DFT results

HfSnSe4 [P2/m] by vdW-DF-cx (remark: doubtful: it includes the strain energy of another functional's geometry) -> formation energy referenced to the P-3m1 phases of SnSe2 and HfSe2 53.10 meV/atom
Hf3SnSe8 [P-3m1, trigonal] by r²SCAN+rVV10 (remark: doubtful: it includes the strain energy of another functional's geometry) -> formation energy referenced to the P-3m1 phases of SnSe2 and HfSe2 42.16 meV/atom
HfSn3Se8 [P-3m1, trigonal] by r²SCAN+rVV10 (remark: doubtful: it includes the strain energy of another functional's geometry) -> formation energy referenced to the P-3m1 phases of SnSe2 and HfSe2 44.43 meV/atom